Calculated properties

Within DFT-HSE06, NaCuO (space group Cmme) is found to have a theoretical band gap of 2.4 eV.

Zn2SeIBr (space group P42mc, No. 105) was studied in HSE06+D3, where its theoretical band gap equals 3.0 eV.

NaLiAu intermetallic (space group Imma, No. 74) was studied in DFT-r2SCAN, where its theoretical band gap equals 0.0 eV.

Within DFT-HSE06, LiAgO (lithium silver oxide) (space group Cmme, No. 67) is found to have a theoretical band gap of 2.2 eV.

Within DFT-r2SCAN, CsK2CuSi4 (cesium potassium copper silicide) (space group Ama2, No. 40) is found to have a theoretical band gap of 1.4 eV.

Within r²SCAN+rVV10, BaGa2GeS6 (space group P1, No. 1) is found to have a theoretical band gap of 3.1 eV. In the lab, BaGa2GeS6 (trigonal, R3) shows a band gap of 3.26 eV.

HfTc2Sb (space group Fm-3m) was studied in DFT-r2SCAN, where its theoretical band gap equals 0.0 eV.

Cs2NaGaP2 (space group Ibam) was studied in vdW-DF3-opt2, where its theoretical band gap equals 1.4 eV.

Within r²SCAN+rVV10, Ba4As2O (space group I4mm, No. 107) is found to have a theoretical band gap of 0.9 eV.

Within DFT-r2SCAN, Ca4N2S (space group Fd-3m, No. 227) is found to have a theoretical band gap of 1.9 eV.

ordered Cs0.5K0.5VS3 (space group P1, No. 1) was studied in DFT-HSE06, where its theoretical band gap equals 1.6 eV.

Within DFT-HSE06, K2O2 (potassium oxide) (space group Cmce, No. 64) is found to have a theoretical band gap of 4.2 eV.

CsHgCl3 (cesium mercury chloride) (space group P4/mmm, No. 123) was studied in DFT-HSE06, where its theoretical band gap equals 2.9 eV.

rhombohedral MoS2 was studied in r²SCAN+rVV10, where its theoretical band gap equals 1.0 eV.

Within DFT-PBEsol, NaSrAu4 intermetallic (space group Imm2, No. 44) is found to have a theoretical band gap of 0.0 eV.

Within DFT-HSE06, Na2Ag3Sb5Te10 (space group C2/m, No. 12) is found to have a theoretical band gap of 0.5 eV.